DFT results

Re3Co5 in #25, (010) plane strained biaxially by -2.4%; PBEsol; distance from rhenium to the furthest atom in its first coordination sphere 2.694 Å; lattice strain perpendicular to the (010) planes 1.750 %
ReBiO4 in #63, -2% uniaxial deformation along [001]; LDA; distance from rhenium to the furthest atom in its first coordination sphere 2.006 Å; ⟨ε⊥⟩ 0.515 %
TaVRe in #74, +2% uniaxial deformation along [001]; PBEsol; distance from rhenium to the furthest atom in its first coordination sphere 2.556 Å; ⟨ε⊥⟩ -0.752 %
Re3B in Cmcm, -2.4% uniaxial strain along [100]; PBE; distance from rhenium to the furthest atom in its first coordination sphere 2.238 Å; ⟨ε⊥⟩ 0.783 %
ZnReS4 in #10, under 3 GPa; PBEsol; distance from rhenium to the furthest atom in its first coordination sphere 2.350 Å; relative change in volume ΔV/V0 -2.396 %
W2MoReTe8 in Pm, at 6 GPa; PBE+D3(BJ); distance from rhenium to the furthest atom in its first coordination sphere 2.866 Å; relative change in volume ΔV/V0 -8.987 %